DFT results

* Mo(110) (clean surface), reaction Mo(PhEt)2 → Mo(PhEt)* + PhEt* (Mo(PhEt)2 = bis(ethylbenzene)molybdenum), 1.12 nm² cell: rev-vdW-DF2//r2SCAN+rVV10 (remark: not checked against measurements; a structure isn't fully relaxed) reaction energy (from the separated reactants to the adsorbed products) -4.61 eV
* MoF(OH)3(H2O)2⁻ (aq), octahedral, quartet: B3LYP-D4/C-PCM with 12 explicit outer waters mean bond length from Mo to F 2.085 Å, mean bond length from Mo to hydroxide 2.107 Å, mean bond length from Mo to water 2.200 Å, number of hydrogen bonds donated to the outer waters 7, number of hydrogen bonds accepted from the outer waters 8
* Sn substituting for one Nb atom in the first layer of the Nb(110) surface: r2SCAN+rVV10 on rescaled rev-vdW-DF2 geometries (remark: the same calculation in rev-vdW-DF2 missed its lab check on pure metals) substitution energy (Sn taken from solid α-Sn, Nb returned to solid Nb) -1.87 eV, segregation energy (from the like site 4.6 Å deep, negative if this site is favored) -0.92 eV
* the gas-phase reaction Si2H6 + HF → SiH2(SiH3)F + H2: transition-state theory on r2SCAN-D4//PBE0-D3(BJ) (remark: not checked against measurements; the barrier from the reactants' complex may be much higher) log10 of the rate per molecule in s⁻¹ under 100 Pa of the co-reactant (200 °C) -8.7, log10 of the rate per molecule in s⁻¹ under 100 Pa of the co-reactant (300 °C) -6.5, log10 of the rate per molecule in s⁻¹ under 100 Pa of the co-reactant (400 °C) -5.0
* amorphous In-Ga-Zn oxide (In:Ga:Zn = 1:3:2), Ga atom (bonded to 4 O at 1.80 to 1.87 Å) (the higher in coupling of 2 such), defect-free, quenched sample 7: r2SCAN with semicore states (remark: such values missed their lab check; a learned potential made the glass) quadrupole coupling C_Q of ⁷¹Ga 18.9 MHz
* the reaction Ir(hfac)* + O* → Ir* + CF3C(O)2CHC(CF3)O* on Ir(211), hfac: hexafluoroacetylacetonate: RPBE//rev-vdW-DF2 (remark: the barrier may be too low, as DFT didn't follow the whole path; a much lower path may exist) activation barrier from the separately adsorbed reactants 2.64 eV
* W(110) (clean surface), Si2Cl6 adsorbed on a full inhibitor layer of aniline (bound by aniline → C6H6N* + ½ H2; 2.0 per nm²), 1.48 nm² cell: transition-state theory on r2SCAN+rVV10 (remark: not checked against measurements; with estimated vibrations) Arrhenius activation energy of molecular desorption (400 °C) 2.35 eV, log10 of the prefactor of molecular desorption in s⁻¹ (400 °C) 17.6, log10 of the rate constant of molecular desorption in s⁻¹ (250 °C) -5.0, log10 of the rate constant of molecular desorption in s⁻¹ (400 °C) 0.1, log10 of the rate constant of molecular desorption in s⁻¹ (550 °C) 3.3
* gaseous SnH2Et2, name: diethyldihydridotin: ωB97M-V without VV10//ωB97X-D3(BJ) dipole moment 0.84 D